Computed values

Within r2SCAN with the RPA's correction, TiPt5Al (P4/mmm, #123) is found to have a RPA-corrected average energy of a set of vacancies of 1.79 eV.

Within r2SCAN+rVV10, Mg2Be6PoTe7 (P-4m2, #115) is found to have a ΔEf of -0.52 eV per atom.